Simulation summary

| Crystal | Method | Segregation energy E_seg from the bulk [eV] | Electron barrier height shift [eV] |
|---|---|---|---|
| P dopant occupying Si site 1 in layer 3 of an amorphous Ti0.50(Si,Ge)0.50 contact to Si0.5Ge0.5 (2 Ge and 2 Si nearest neighbors, sample 1) | HSE06 + SOC | -0.61 | -0.629 |